- monoclinic Hf1 Te4 Ti1 [#12]: rev-vdW-DF2 formation energy -0.76 eV/atom
- orthorhombic Nb1 O4 Ru1 [#31], superlattice period 2 + 2: MACE-MPA-0 (machine-learned potential) formation energy -1.92 eV/atom
- monoclinic Nb1 Pt2 Si2 Ti1 [#14], superlattice period 2 + 2: DFT (PBEsol) formation energy -0.98 eV/atom
- TiCo2Cu [P4/mmm]: r2SCAN meta-GGA (remark: doubtful) formation energy -0.14 eV/atom
- tetragonal Cd1 Mg1 S2 [#122]: PET-OMat-S (machine-learned potential) formation energy -1.03 eV/atom
- rhombohedral C1 Hf1 Ti1 [#166], superlattice period 2 + 2: PET-OMAD-S (machine-learned potential) formation energy -0.68 eV/atom
- FeCo2Ir2ZnGa2 [P4/mmm], 2 + 2 superlattice: DFT-LDA formation energy -0.25 eV/atom
- tetragonal Ag2 La1 Pb2 [#139]: SCAN (remark: doubtful: it includes the strain energy of another functional's geometry) formation energy -0.34 eV/atom
- Ga2 Mn2 Se5, 2D form: r2SCAN meta-GGA (remark: not the ground state; doubtful: it includes the strain energy of another functional's geometry) formation energy -0.79 eV/atom
- LiNbO3-type ZnSnO3 [R3c]: optB88-vdW (remark: doubtful: it includes the strain energy of another functional's geometry) formation energy -1.70 eV/atom
- cubic Co1 Nb6 Rh1 [#200], superlattice period 1 + 1: DFT (PBEsol) formation energy -0.17 eV/atom
- Ti3Ge [Pm-3n]: DFT (PBEsol) formation energy -0.47 eV/atom
- tetragonal Al1 Ga1 Os8 [#83], superlattice period 1 + 1: r²SCAN+rVV10 (remark: doubtful: it includes the strain energy of another functional's geometry) formation energy 0.14 eV/atom
- AgAu2InBi2 [P-4m2]: DFT (PBEsol) formation energy -0.02 eV/atom
- orthorhombic Ag1 Au1 Co2 Cu2 Sn2 [#47], superlattice period 2 + 2: r2SCAN meta-GGA formation energy 0.19 eV/atom
- LuSe2 [P4/nmm]: r2SCAN meta-GGA formation energy -1.64 eV/atom
- Sn2Zn2TeSSe2 [P3m1], 1 + 1 superlattice: vdW-DF2 (remark: doubtful: it includes the strain energy of another functional's geometry) formation energy -0.37 eV/atom
- tetragonal Co6 Nb1 Ta1 [#123], superlattice period 1 + 1: PET-OMat-S (machine-learned potential) formation energy -0.20 eV/atom
- tetragonal Au1 Cd2 In2 Rh1 [#99], superlattice period 1 + 1: r²SCAN+SOC formation energy -0.25 eV/atom
- tetragonal Bi1 O4 Sb1 [#88]: DFT (PBEsol) formation energy -1.30 eV/atom
- orthorhombic Sn2 Ta3 Zr1 [#42]: SevenNet-0 (machine-learned potential) formation energy 0.06 eV/atom
- trigonal Mn1 S1 Se1 [#156], superlattice period 1 + 1: mBEEF (remark: doubtful: it includes the strain energy of another functional's geometry) formation energy -0.59 eV/atom
- rhombohedral Cu5 Sn1 [#155]: SevenNet-0 (machine-learned potential) formation energy 0.04 eV/atom
- FePd2Cu [P4/mmm]: MACE-MPA-0 (machine-learned potential) formation energy -0.10 eV/atom